First-principles data

| compound | symmetry | system | theory | mean nearest-neighbour distance [Å] | W-site bond length averaged over the 8 nearest neighbours [Å] |
|---|---|---|---|---|---|
| W-Ni-Al compound WNi2Al | Fm-3m, cubic | keeping the TiNi2Al lattice | GGA-PBE | 2.553 | 2.553 |